Calculated properties

MgInAlO4 (space group R3m), (11-20) surface, 8.2 Å film | PBEsol | surface formation energy 1.31 J m⁻²
(010) In2Ga3P2As3 surface (space group Imm2), 4.1 Å thick film | PBEsol | electron affinity χ 3.85 eV
(11-20) PbSiGe2 surface (space group R3m), 6.3 Å thick film | PBEsol+D3(BJ) (remark: doubtful: it includes the strain energy of another functional's geometry) | surface formation energy 0.86 J m⁻²
cinnabar (HgS) (space group P3221), antimony incorporated on the sulfur sublattice, 1-in-12 replacement | r2SCAN | total spin moment per cell 0.999 μ_B | maximum spin magnetic moment on a single atom 0.289 μ_B